DFT results

Q: What does r²SCAN+rVV10 give for the cesium cadmium gallium bromide CsCdGaBr$_{4}$ (P2$_{1}$/m, no. 11)?
A: The conduction-band effective mass is 1.00 m_e.

Q: What does HSE06 give for the sodium neptunium hafnium sulfide Na$_{2}$Np$_{2}$HfS$_{6}$ (C2/m, no. 12)?
A: The calculated lowest direct bandgap is 1.62 eV.

Task: estimate the r²SCAN result for Ca$_{5}$P$_{3}$F (P6$_{3}$/mcm, no. 193).
Answer: density-of-states mass of conduction electrons 3.7 m_e, effective density of states in the conduction band at 300 K 1.8e+20 cm^-3, energy separation to the next conduction band 0.00 eV, hole effective mass 0.23 m_e, density-of-states mass m$_{d}$* for holes 0.24 m_e and effective valence band density of states (300 K) 2.9e+18 cm^-3

Task: estimate the r²SCAN result for intermetallic Fe$_{2}$Pt (C2/m, no. 12).
Answer: ΔH$_{f}$ -0.20 eV per atom